First-principles data

Calculations on a suspended (111)-oriented film, 1.89 nm in thickness, of cubic scandium trialuminide (Pm-3m, no. 221) (8-atomic-layer slab, ordered F adsorption on the top side at 3.5 × 10¹⁴ atoms/cm², conduction along [10-1] at 300 K, site-projected within atomic spheres) with r²SCAN yield a share of the ballistic conductance (layer 6 from the top, Al/Sc) of 10.3 %, a share of the ballistic conductance (layer 7 from the top, Al/Sc) of 13.7 % and a share of the ballistic conductance (layer 8 from the top, Al/Sc) of 15.3 %.
With r²SCAN, we obtain for a suspended (001)-oriented film, 1.17 nm in thickness, of tetragonal tungsten disilicide (I4/mmm, no. 139) (9 atomic layers thick, Si surface and W subsurface layers 1.29 Å apart on each side before relaxation, [010] transport at 300 K, resolved by projection onto atom-centered spheres) a share of the ballistic conductance (layer 1 from the top, Si) of 8.9 %, a share of the ballistic conductance (layer 2 from the top, W) of 28.9 %, a share of the ballistic conductance (layer 3 from the top, Si) of 0.9 %, a share of the ballistic conductance (layer 4 from the top, Si) of 2.0 % and a share of the ballistic conductance (layer 5 from the top, W) of 18.6 %.
Calculations on a suspended (110)-oriented film, 1.17 nm in thickness, of cubic niobium metal (Im-3m, no. 229) (5 monolayers, 300 K, transport along [1-1-1], projected onto atomic spheres) with r²SCAN yield a share of the ballistic conductance (layer 1 from the top) of 22.1 %, a share of the ballistic conductance (layer 2 from the top) of 17.2 %, a share of the ballistic conductance (layer 3 from the top) of 21.4 %, a share of the ballistic conductance (layer 4 from the top) of 17.3 % and a share of the ballistic conductance (layer 5 from the top) of 22.1 %.
Calculations on a free-standing 0.79 nm thick (0001) film of Co (P63/mmc) (4 atomic layers, 300 K, current along [11-20], by projection on atomic spheres) with GGA-PBEsol (remark: a lower magnetic state may have been missed) yield a share of the ballistic conductance (layer 1 from the top) of 26.6 % and a share of the ballistic conductance (layer 2 from the top) of 23.4 %.
With r²SCAN, we obtain for a freestanding [100]-oriented nanowire, 1.03 nm in diameter, of cubic aluminum (Fm-3m, no. 225) (21 atoms per unit cell, T = 300 K, transport along the wire axis, projected onto atomic spheres) a share of the ballistic conductance (on the undercoordinated atoms) of 76.0 %.
Calculations on a freestanding [2-1-10]-oriented nanowire, 0.75 nm in diameter, of hexagonal tantalum mononitride (P-6m2, no. 187) (longitudinal transport at 300 K, one 12-atom Ta6N6 unit per period, from projections onto atom-centered spheres) with r²SCAN (remark: magnetic here, unlike the bulk, perhaps spuriously; functionals differ widely on its moments) yield a share of the ballistic conductance (on the undercoordinated atoms) of 85.0 %.
With r²SCAN, we obtain for a suspended (111)-oriented film, 1.69 nm in thickness, of cubic PtAl (P213, no. 198) (thickness: 24 atomic layers, faces: nonequivalent, top termination: Pt, cut 0.87 Å above the next Al layer, T: 300 K, current direction: [10-1], projection: atomic spheres) a share of the ballistic conductance (layer 19 from the top, Pt) of 9.3 %, a share of the ballistic conductance (layer 20 from the top, Al) of 0.6 %, a share of the ballistic conductance (layer 21 from the top, Pt) of 2.5 %, a share of the ballistic conductance (layer 22 from the top, Al) of 1.9 %, a share of the ballistic conductance (layer 23 from the top, Pt) of 11.3 % and a share of the ballistic conductance (layer 24 from the top, Al) of 1.2 %.
Calculations on a suspended (110)-oriented film, 1.84 nm in thickness, of tetragonal copper dialuminide (I4/mcm, no. 140) ([001] transport at 300 K, 17-atomic-layer slab with two Al-terminated surfaces, each cleaved 1.35 Å above the underlying Al layer, top side carrying an ordered O adlayer of 4.9 × 10¹⁴ atoms/cm², from projections onto atom-centered spheres) with r²SCAN yield a share of the ballistic conductance (on the adsorbed O) of 1.3 %, a share of the ballistic conductance (layer 1 from the top, Al) of 3.7 %, a share of the ballistic conductance (layer 2 from the top, Al) of 1.5 %, a share of the ballistic conductance (layer 3 from the top, Cu) of 12.6 %, a share of the ballistic conductance (layer 4 from the top, Al) of 2.8 % and a share of the ballistic conductance (layer 5 from the top, Al) of 5.4 %.
Calculations on a freestanding [10-10]-oriented nanowire, 0.94 nm in diameter, of hexagonal ruthenium metal (P63/mmc, no. 194) (24 atoms per unit cell, T = 300 K, transport along the wire axis, projected onto atomic spheres) with r²SCAN (remark: magnetic here, unlike the bulk, perhaps spuriously; functionals differ widely on its moments) yield a share of the ballistic conductance (on the undercoordinated atoms) of 82.0 %.
Calculations on a suspended (100)-oriented film, 0.89 nm in thickness, of cubic copper (Fm-3m, no. 225) (5 monolayers, 300 K, transport along [011], projected onto atomic spheres) with r²SCAN yield a share of the ballistic conductance (layer 1 from the top) of 19.4 %, a share of the ballistic conductance (layer 2 from the top) of 20.5 % and a share of the ballistic conductance (layer 3 from the top) of 20.3 %.
With r²SCAN, we obtain for a free-standing 1.75 nm thick (100) film of CoSi (P213) (32 atomic layers, both faces Co/Si-terminated and cut 1.32 Å above the next Co/Si layer, 300 K, current along the less conductive in-plane <100> axis, by projection on atomic spheres) (remark: magnetic here, unlike the bulk, perhaps spuriously; functionals differ widely on its moments) a share of the ballistic conductance (layer 13 from the top, Si) of 0.2 %, a share of the ballistic conductance (layer 14 from the top, Co) of 2.6 %, a share of the ballistic conductance (layer 15 from the top, Co) of 3.4 %, a share of the ballistic conductance (layer 16 from the top, Si) of 0.2 %, a share of the ballistic conductance (layer 17 from the top, Si) of 0.3 % and a share of the ballistic conductance (layer 18 from the top, Co) of 4.2 %.
With r²SCAN, we obtain for a suspended (110)-oriented film, 1.21 nm in thickness, of cubic metallic rhodium (Fm-3m, no. 225) (9 monolayers, 300 K, transport along [1-10], projected onto atomic spheres) (remark: magnetic here, unlike the bulk, perhaps spuriously; functionals differ widely on its moments) a share of the ballistic conductance (layer 1 from the top) of 11.8 %, a share of the ballistic conductance (layer 2 from the top) of 11.2 %, a share of the ballistic conductance (layer 3 from the top) of 10.7 %, a share of the ballistic conductance (layer 4 from the top) of 10.8 % and a share of the ballistic conductance (layer 5 from the top) of 11.0 %.
With r²SCAN, we obtain for a suspended (100)-oriented film, 1.28 nm in thickness, of orthorhombic nickel monosilicide (Pnma, no. 62) (20 atomic layers thick, Si surface and Ni subsurface layers 0.87 Å apart on each side before relaxation, [010] transport at 300 K, resolved by projection onto atom-centered spheres) a share of the ballistic conductance (layer 1 from the top, Si) of 2.9 %, a share of the ballistic conductance (layer 2 from the top, Ni) of 11.8 %, a share of the ballistic conductance (layer 3 from the top, Ni) of 9.1 %, a share of the ballistic conductance (layer 4 from the top, Si) of 1.9 %, a share of the ballistic conductance (layer 5 from the top, Si) of 2.0 % and a share of the ballistic conductance (layer 6 from the top, Ni) of 6.3 %.
Calculations on a freestanding [110]-oriented nanowire, 0.78 nm in diameter, of tetragonal niobium phosphide (I41md, no. 109) (longitudinal transport at 300 K, one 14-atom Nb7P7 unit per period, from projections onto atom-centered spheres) with r²SCAN (remark: magnetic here, unlike the bulk, perhaps spuriously) yield a share of the ballistic conductance (on the undercoordinated atoms) of 92.0 %.
With r²SCAN, we obtain for a suspended (111)-oriented film, 1.24 nm in thickness, of cubic nickel disilicide (Fm-3m, no. 225) (12 atomic planes, both surfaces ending in Si 0.78 Å above the adjacent Ni plane as cut, ordered H overlayer adsorbed on the upper surface at 8 atoms nm⁻², current in the [10-1] direction at 300 K, from atomic-sphere projections) a share of the ballistic conductance (on the adsorbed H) of 1.0 %, a share of the ballistic conductance (layer 1 from the top, Si) of 4.6 %, a share of the ballistic conductance (layer 2 from the top, Ni) of 14.4 %, a share of the ballistic conductance (layer 3 from the top, Si) of 2.6 %, a share of the ballistic conductance (layer 4 from the top, Si) of 4.0 % and a share of the ballistic conductance (layer 5 from the top, Ni) of 14.8 %.
With r²SCAN, we obtain for a suspended (110)-oriented film, 0.75 nm in thickness, of cubic cobalt disilicide (Fm-3m, no. 225) (4-atomic-layer slab, ordered Cl adsorption on the top side at 5 × 10¹⁴ atoms/cm², conduction along [1-10] at 300 K, site-projected within atomic spheres) a share of the ballistic conductance (on the adsorbed Cl) of 1.8 %, a share of the ballistic conductance (layer 1 from the top, Co/Si) of 24.1 %, a share of the ballistic conductance (layer 2 from the top, Co/Si) of 19.3 %, a share of the ballistic conductance (layer 3 from the top, Co/Si) of 19.0 % and a share of the ballistic conductance (layer 4 from the top, Co/Si) of 35.9 %.
Calculations on a suspended (111)-oriented film, 0.46 nm in thickness, of cubic Mo3Al (Pm-3n, no. 223) (7-atomic-layer slab, Al termination on both surfaces, 300 K, current ∥ [10-1], atomic-sphere projection) with r²SCAN yield a share of the ballistic conductance (layer 1 from the top, Al) of 2.2 %, a share of the ballistic conductance (layer 2 from the top, Mo) of 33.5 %, a share of the ballistic conductance (layer 3 from the top, Al) of 0.8 %, a share of the ballistic conductance (layer 4 from the top, Mo) of 25.5 %, a share of the ballistic conductance (layer 5 from the top, Al) of 0.8 % and a share of the ballistic conductance (layer 6 from the top, Mo) of 34.9 %.
With r²SCAN, we obtain for a suspended (11-20)-oriented film, 0.73 nm in thickness, of hexagonal tungsten carbide (P-6m2, no. 187) (5 monolayers, 300 K, transport along [0001], projected onto atomic spheres) (remark: magnetic here, unlike the bulk, perhaps spuriously; functionals differ widely on its moments) a share of the ballistic conductance (layer 1 from the top, W/C) of 28.2 %, a share of the ballistic conductance (layer 2 from the top, W/C) of 14.4 %, a share of the ballistic conductance (layer 3 from the top, W/C) of 14.7 %, a share of the ballistic conductance (layer 4 from the top, W/C) of 14.5 % and a share of the ballistic conductance (layer 5 from the top, W/C) of 28.2 %.
With r²SCAN, we obtain for a suspended (111)-oriented film, 1.19 nm in thickness, of cubic zirconium mononitride (Fm-3m, no. 225) (9-atomic-layer slab, Zr termination on both surfaces, 300 K, current ∥ [10-1], atomic-sphere projection) (remark: magnetic here, unlike the bulk, perhaps spuriously) a share of the ballistic conductance (layer 1 from the top, Zr) of 23.7 %, a share of the ballistic conductance (layer 2 from the top, N) of 2.9 %, a share of the ballistic conductance (layer 3 from the top, Zr) of 10.3 %, a share of the ballistic conductance (layer 4 from the top, N) of 3.6 % and a share of the ballistic conductance (layer 5 from the top, Zr) of 19.2 %.
With GGA-PBEsol, we obtain for a free-standing 0.66 nm diameter [110] nanowire of CoAl (Pm-3m) (12 atoms per repeat, as Al6Co6, 300 K, current along the wire, by projection on atomic spheres) a share of the ballistic conductance (on the undercoordinated atoms) of 99.0 %.
With GGA-PBEsol, we obtain for a free-standing 0.78 nm thick (100) film of Pt (Fm-3m) (4 atomic layers, 300 K, current along [011], by projection on atomic spheres) a share of the ballistic conductance (layer 1 from the top) of 23.0 % and a share of the ballistic conductance (layer 2 from the top) of 27.0 %.
Calculations on a freestanding [110]-oriented nanowire, 0.79 nm in diameter, of cubic molybdenum (Im-3m, no. 229) (14 atoms per unit cell, T = 300 K, transport along the wire axis, projected onto atomic spheres) with r²SCAN (remark: magnetic here, unlike the bulk, perhaps spuriously) yield a share of the ballistic conductance (on the undercoordinated atoms) of 94.0 %.
Calculations on a free-standing 1.23 nm diameter [2-1-10] nanowire of Os (P63/mmc) (23 atoms per repeat, 300 K, current along the wire, by projection on atomic spheres) with r²SCAN (remark: magnetic here, unlike the bulk, perhaps spuriously; functionals differ widely on its moments; its moments gain little, and may vanish with more k-points) yield a share of the ballistic conductance (on the undercoordinated atoms) of 69.0 %.
With r²SCAN, we obtain for a free-standing 1.16 nm thick (100) film of Ir (Fm-3m) (6 atomic layers, with 6.7 N atoms/nm² adsorbed in an ordered layer on the top face, 300 K, current along [011], by projection on atomic spheres) (remark: the adsorbed layer is unstable against desorbing as molecules) a share of the ballistic conductance (on the adsorbed N) of 1.7 %, a share of the ballistic conductance (layer 1 from the top) of 14.8 %, a share of the ballistic conductance (layer 2 from the top) of 17.5 %, a share of the ballistic conductance (layer 3 from the top) of 15.5 %, a share of the ballistic conductance (layer 4 from the top) of 14.3 % and a share of the ballistic conductance (layer 5 from the top) of 16.9 %.